First-principles data

r2SCAN meta-GGA run on Pb₈O₃(B₂O₅)(BO₃)₂ (Aea2) finished: ΔE(VB1–VB2) = 0.00 eV
r2SCAN meta-GGA run on Li3Ag(NO3)4 (R32) finished: ΔE(VB1–VB2) = 0.00 eV